| crystal | symmetry | system | method | remark | result |
|---|---|---|---|---|---|
| MnCo₃Pt₂Ni₂ | P4̄m2 | at 4 GPa | HISS | - | magnetization M 1.52 μB per atom |
| Nb₇Co₆ | R3̄m | at 8 GPa | PBEsol | - | D(E) averaged from about 0.4 eV below to about 0.4 eV above EF 1.023 states/eV per atom |
| F | C2/m | - | r2SCAN+D3(BJ) | doubtful | lattice parameter a 5.278 Å; lattice parameter b 3.101 Å; unit-cell edge length c 3.920 Å; ⟨dNN⟩ 1.399 Å |
| Hf₃Sn | Pm3̄n | - | r2SCAN | - | formation energy -0.24 eV per atom |
| CoPd₅ | P6̄2m | spin spiral, turn angle 120° | BLYP | - | D(E) averaged from about 0.4 eV below to about 0.4 eV above EF 1.670 states/eV per atom; largest single-site spin moment (m_max) 2.250 μB; ΔE with respect to the parallel-spin start 77.47 meV per Co atom |
| CaMgAuSi₂ | I4̄m2 | - | AM05 | - | V/N 19.0 Å³/atom |
| Y3PdNiCuSi3 | P-6 | - | r2SCAN+rVV10 | - | D(E) averaged from about 0.2 eV below to about 0.2 eV above EF 0.282 states/eV per atom |
| Ga₂ScAl₃N₄P₂ | Cm | +2% isotropic strain within the (001) plane | r2SCAN | - | computed bandgap 0.33 eV |
| sodium hydrogen selenide (NaHSe) | P4/nmm | - | BEEF-vdW | doubtful: it relaxed to a cell whose proportions differ from the given one's by over 8% | harmonic average of the effective mass of holes over crystal directions 1.452 m0; isotropic shear modulus μ (Hill approximation) 4.92 GPa; Young's modulus (Voigt–Reuss–Hill average) 12.30 GPa; single-crystal elastic constant C11 31.23 GPa; single-crystal elastic constant C12 2.10 GPa |
| Sn₂Ge₅Se₇ | R3̄m | - | MACE-MPA-0 (machine-learned potential) | - | formation energy -0.27 eV per atom |
| BaAl₄O₇ | C2/c | uniaxial [001] strain of +3.6% | MACE-MPA-0 (machine-learned potential) | - | V/N 14.6 Å³/atom |
| LiMnAu₄Zn₂ | P4/mmm | - | PET-OMat-S (machine-learned potential) | not the ground state | compression modulus 96 GPa |
| PdNi₆ | R3̄m | - | MACE-MPA-0 (machine-learned potential) | - | formation energy 0.06 eV per atom |
| CoInCu₄ | Pm | - | MACE-MPA-0 (machine-learned potential) | without LO-TO splitting | highest Γ-point phonon frequency 246 cm⁻¹ |
| ordered AlSe₀.₅S₀.₅ | P2₁/m | in the unit cell of Ga₂SeS | HSE06+D3(BJ) | doubtful | electron effective mass m* 0.41 m0 |
| manganese tellurite (MnTeO₃) | P2₁/c | - | r2SCAN | not the ground state | computed bandgap 1.67 eV |
| C₂H₄O₂SSe | Pc | at 1.5 GPa | rVV10 | without LO-TO splitting | highest Γ-point phonon frequency 3125 cm⁻¹ |
| Cr₄BC | I422 | biaxially strained by +1.6% in the (001) plane, cell otherwise fixed | PBEsol | - | D(E) averaged from about 0.2 eV below to about 0.2 eV above EF 0.881 states/eV per atom; E_strain 10.77 meV atom⁻¹; mean in-plane stress σ∥ (positive = tensile) 11.76 GPa |
| C6H4BrNO2 | P1 | at 2 GPa | rVV10 | - | computed bandgap 2.86 eV |
| CaCuAs | I4₁md | - | r2SCAN | - | D(E) averaged from about 0.2 eV below to about 0.2 eV above EF 0.234 states/eV per atom; energy relative to the P63/mmc phase 66.93 meV atom⁻¹ |
| In₂Ga₄Te₃S₃ | Cm | - | r2SCAN+D3(BJ) | - | min. Ga–1NN distance 2.318 Å; d_max from Ga to its first coordination shell 2.703 Å |
| Y₆As₅S | C2/m | - | r2SCAN | - | V/N 24.1 Å³/atom |
| Ag₂BiGaSe₄ | P1 | P1 ordered phase | WC | doubtful: the cells may differ in a second way, such as a distortion that only some of them made, so their differences needn't come from the stated change | computed bandgap 0.00 eV |
| HfSnPtSe₆ | R3 | - | LDA | - | electron effective mass m* 1.07 m0 |